compound  symmetry  case  method  result
orthorhombic CsSiB₃O₇  Pna2₁  -  HSE06  electronic permittivity 2.36; refractive index 1.54; birefringence 0.050; reflectance below the gap 0.045; electronic polarisability 12.1 Å³ per formula unit
tetragonal ordered Ba₀.₅Sr₀.₅CuSeF  P4mm  -  r2SCAN  mean phonon frequency (Ba) 105 cm-1; mean phonon frequency (Sr) 126 cm-1; mean phonon frequency (Cu) 82 cm-1; mean phonon frequency (Se) 136 cm-1; mean phonon frequency (F) 244 cm-1
orthorhombic Ni₄Pt₃  Immm  -  PBEsol  electron phonon coupling lambda (carriers by spin, minority) 0.38; transport electron phonon coupling (carriers by spin, minority) 0.44
rhombohedral CdAlSbTe  R3m  -  r2SCAN and r2SCAN+rVV10  highest polar longitudinal frequency 321 cm-1
orthorhombic GeAsSe  Pnna  at a temperature of 600 K  r2SCAN+rVV10  lattice thermal conductivity 1.7 W/(m K); isotopically pure lattice thermal conductivity 1.8 W/(m K); lattice thermal conductivity in 100 nm grains 1.3 W/(m K); lattice thermal diffusivity 1.1 mm²/s; isochoric heat capacity 1.58 MJ/(m³ K); heat capacity weighted anharmonic linewidth percent of frequency 2.0
tetragonal Ag₂InBS₄  I4̄  -  r2SCAN with spin–orbit coupling  undoped conductivity over relaxation time (900 K) 0.0011 ×10¹⁸ per Ω m s
ZrP2Se6  R3  holes  r2SCAN with spin–orbit coupling  Seebeck coefficient at 300 K (doping 1e+18 per cm³) 654 μV/K; Seebeck coefficient at 300 K (doping 1e+19 per cm³) 456 μV/K; Seebeck coefficient at 300 K (doping 1e+20 per cm³) 262 μV/K; Seebeck coefficient at 300 K (doping 1e+21 per cm³) 93 μV/K
clinopyroxene MgGeO3  C2/c  -  r2SCAN  strongest infrared line 752 cm-1; strongest infrared line's intensity 439 km/mol; total infrared intensity 2910 km/mol; highest polar longitudinal frequency 900 cm-1
TaCl4  C2/m  at 300 K  r2SCAN+rVV10  median free path (heat carriers) 19 nm; median speed (heat carriers) 2.2 km/s; median lifetime (heat carriers) 7.7 ps
tetragonal Ca₂Pt₃CuSi₄  P4̄m2  -  PBEsol with spin–orbit coupling  resistivity at 300 K (a) 23 μΩ cm; resistivity at 300 K (c) 92 μΩ cm
RbSnIO6  P6322  at 300 K  r2SCAN  lattice thermal conductivity 4.7 W/(m K); isotopically pure lattice thermal conductivity 4.8 W/(m K); lattice thermal conductivity in 100 nm grains 3.5 W/(m K); lattice thermal diffusivity 2.6 mm²/s; isochoric heat capacity 1.80 MJ/(m³ K); heat capacity weighted anharmonic linewidth percent of frequency 1.3
LiGe  I41/a  -  HSE06 with spin–orbit coupling  undoped conductivity over relaxation time (300 K) 20 ×10¹⁸ per Ω m s; undoped conductivity over relaxation time (600 K) 24 ×10¹⁸ per Ω m s; undoped conductivity over relaxation time (900 K) 30 ×10¹⁸ per Ω m s
ZrF4  P42/m  -  r2SCAN  strongest infrared line 468 cm-1; strongest infrared line's intensity 402 km/mol; total infrared intensity 2442 km/mol; highest polar longitudinal frequency 644 cm-1
monoclinic ordered SiTe₁.₅S₀.₅  Cm  mobile electrons  HSE06 with spin–orbit coupling  Seebeck coefficient at 900 K (doping 1e+18 per cm³) -563 μV/K; Seebeck coefficient at 900 K (doping 1e+19 per cm³) -366 μV/K; Seebeck coefficient at 900 K (doping 1e+20 per cm³) -182 μV/K; Seebeck coefficient at 900 K (doping 1e+21 per cm³) -68 μV/K
weberite-type Sm₃TaO₇  C222₁  at a temperature of 300 K  r2SCAN  cubic forces at classical thermal displacements percent of harmonic 15; four phonon percent of heat carrying phonons scattering 15; tunnelling percent of conductivity 18
monoclinic Bi₂Te₃  C2/m  -  HSE06 with spin–orbit coupling  undoped conductivity over relaxation time (best conducting, 300 K) 0.29 ×10¹⁸ per Ω m s; undoped conductivity over relaxation time (best conducting, 600 K) 2.8 ×10¹⁸ per Ω m s; undoped conductivity over relaxation time (best conducting, 900 K) 7.4 ×10¹⁸ per Ω m s; undoped conductivity over relaxation time (second, 300 K) 0.16 ×10¹⁸ per Ω m s; undoped conductivity over relaxation time (second, 600 K) 1.9 ×10¹⁸ per Ω m s; undoped conductivity over relaxation time (second, 900 K) 5.4 ×10¹⁸ per Ω m s
CdBeTe2  I-42d  electrons  r2SCAN with spin–orbit coupling  Seebeck coefficient at 900 K (doping 1e+18 per cm³) -670 μV/K; Seebeck coefficient at 900 K (doping 1e+19 per cm³) -473 μV/K; Seebeck coefficient at 900 K (doping 1e+20 per cm³) -285 μV/K; Seebeck coefficient at 900 K (doping 1e+21 per cm³) -132 μV/K
InAl3Sb4  P-43m  -  r2SCAN  band edge's slope at 300 K (conduction edge at a fixed lattice) -0.18 meV/K; band edge's zero point shift (conduction edge at a fixed lattice) -21 meV; band edge's shift at 300 K (conduction edge at a fixed lattice) -62 meV
orthorhombic MnVF₄  Cmmm  -  r2SCAN+U  nearest neighbours (V–F) 2.08 Å; nearest neighbours (Mn–F) 2.11 Å
rhombohedral ZrNbC₂  R3̄m  -  r2SCAN  electron phonon coupling lambda 0.64; three lowest branches share of lambda 41 %; superconducting temperature 6.6 K; superconducting temperature anisotropic 6.9 K; superconducting temperature by McMillan's formula 7.7 K; superconducting temperature by Allen and Dynes formula 7.9 K
scheelite-type NH₄TcO₄  -  -  r2SCAN+rVV10  highest phonon frequency 3411 cm-1; highest longitudinal phonon frequency at gamma 3411 cm-1; mean phonon frequency 954 cm-1; Debye temperature of the mean phonon frequency 1831 K; widest phonon gap 1561 cm-1; zero point energy 177.5 meV/atom
orthorhombic HfGeTe₄  Cmc2₁  -  r2SCAN+rVV10  rms displacement along one axis at 0 K (Hf) 0.033 Å; rms displacement along one axis at 0 K (Ge) 0.043 Å; rms displacement along one axis at 0 K (Te) 0.040 Å
tetragonal Ga₄GeSb₂Se  I4̄2m  -  r2SCAN+rVV10 and r2SCAN  electron Frohlich coupling 0.048; electron polaron binding 1.2 meV; electron polaron mass 0.034 m_e; hole Frohlich coupling 0.137; hole polaron binding 3.4 meV; mean longitudinal polar phonon 25 meV
pyrite-type ZnO₂  -  -  r2SCAN  mean longitudinal polar phonon 53 meV